First-principles data

- PtSnS2 (Pmn21): r²SCAN+rVV10 enthalpy of formation -0.55 eV/atom
- Sr2ZnSiS5 (Pbca): r²SCAN enthalpy of formation -1.60 eV/atom
- MnHf3N3 (P4/nmm): r²SCAN enthalpy of formation -1.59 eV/atom
- Sr2VO4 (I4/mmm): r²SCAN+U enthalpy of formation -3.01 eV/atom
- YBiCoO6 (P-1): r²SCAN+U+rVV10 enthalpy of formation -1.83 eV/atom
- Zr7B3 (R-3m): r²SCAN enthalpy of formation -0.45 eV/atom
- Fe2CoBe7Al2 (R-3m): r²SCAN enthalpy of formation -0.23 eV/atom
- CoGa2VTe6 (P3m1): HSE06+D3 enthalpy of formation -0.41 eV/atom